Simulation summary

| Formula | Symmetry | Case | Theory | Remark | Result |
|---|---|---|---|---|---|
| ZrCu4Al8 | I4/mmm | - | BEEF-vdW | - | volume per atom 14.9 Å3/atom |
| TlVO₃·H₂O | P2₁ | - | DFT (r2SCAN) | - | calculated smallest valence-to-conduction band separation at the same k-point 2.73 eV |
| Ac2ZnTiO6 | Fm-3m | - | r²SCANh | - | formation energy -3.29 eV atom⁻¹ |
| CaYS₂ | R3̄m | - | DFT (r2SCAN) | - | ρ_calc 3.67 g/cm^3; energy relative to competing phases 18 meV per atom; cohesive energy 5.37 eV atom⁻¹; DOS at EF 0.33 per eV per atom |
| half-Heusler ThNiSn | - | (100) surface, alternative slab cut, spin polarization off | r²SCAN+rVV10 | may be polar | surface formation energy 1.53 J/m^2 |
| Hf₂N₂ICl | P2₁/m | (001) surface | r²SCAN+D4 | - | surface formation energy 0.07 J/m^2 |
| BaPd₃ | Pm3̄m | (110) surface | DFT (PBE) | perhaps lowered by a distortion | surface formation energy 0.34 J/m^2 |
| Sr₂Ca₉O₁₁ | C2/m | start: r²SCAN | GW (G0W0@r²SCAN) | - | calculated VBM–CBM gap 6.25 eV |
| AgNbSe3 | Cmcm | anion: Se | r²SCAN+rVV10 | - | ΔE_rxn for hydrolytic decomposition yielding H₂Se -0.11 eV per H₂O |
| MgMo4B4 | Pmmn | - | r²SCAN+rVV10 | - | ρ_calc 7.39 g/cm^3; energy relative to competing phases 33 meV per atom; cohesive energy 6.11 eV atom⁻¹; DOS at EF 0.34 per eV per atom |
| Ca3AsN | Pnma | - | r²SCAN+rVV10 | - | magnetization M 0.00 μ_B/atom |
| Na₂CaSb₄O₁₂ | R3̄ | - | DFT (r2SCAN) | - | volume per atom 13.2 Å3/atom |
| hexagonal close-packed rhodium metal | - | - | DFT (PBE) | - | formation energy 0.04 eV atom⁻¹ |
| 4H-SiC, doped with 10^19.6 cm⁻³ Al, grown at 2200 °C with anion share 0.8 | - | - | VASP (PBEsol with hybrid band edges) | - | base-10 logarithm of the hole concentration per cm³ 17.17; EA − EV 0.354 eV; supersaturation (μ − μ_sat) -0.595 eV |
| RbPaO3 | Pm-3m | (100) surface, another cut | r²SCAN+rVV10 | may be polar | surface formation energy 1.53 J/m^2 |
| SrPuN₂ | R3̄m | - | DFT (r2SCAN) | - | formation energy -1.33 eV atom⁻¹ |